ordered In0.125Al0.875N (space group Cm), P at the Al position (P_Al), ordered alloy, 2a site coordinated by 4 N at an average distance of 1.91 Å, Δμ_P = -1.29 eV and Δμ_Al = -3.06 eV relative to the elemental phases by r²SCAN with HSE06 band edges (remark: not checked against measurements) -> formation energy with Fermi level at valence band top (charge -1) 8.18 eV, formation energy with Fermi level at valence band top (charge -2) 12.47 eV
galena (PbS) (space group Fm-3m), As on S's site, in the growth that favours it most, with chemical potentials relative to the elements of 0 eV for As and -1.17 eV for S by r²SCAN+rVV10 with HSE06 band edges + a hydrogenic model with r²SCAN's band mass (remark: not checked against measurements) -> formation energy with Fermi level at valence band top (charge 0) 0.64 eV
zinc-blende cadmium telluride, Sb at the Te position (Sb_Te), dopant-favourable growth limit, (Δμ_Sb, Δμ_Te) = (0, -0.87) eV with respect to the elements by r²SCAN+rVV10 with HSE06 band edges + a polaron self-interaction correction (remark: not checked against measurements) -> formation energy with Fermi level at valence band top (charge 0) 0.95 eV
ordered AlSb0.75As0.25 (space group P-43m), P at the Al position (P_Al), ordered alloy, under the most favorable growth conditions for the defect, Δμ_P = -0.98 eV and Δμ_Al = -0.48 eV relative to the elemental phases by r²SCAN+rVV10 with HSE06 band edges (remark: not checked against measurements) -> formation energy with Fermi level at valence band top (charge +2) 1.72 eV, formation energy with Fermi level at valence band top (charge +1) 2.00 eV, formation energy with Fermi level at valence band top (charge 0) 2.69 eV, formation energy with Fermi level at valence band top (charge -2) 6.21 eV, formation energy with Fermi level in mid gap 2.69 eV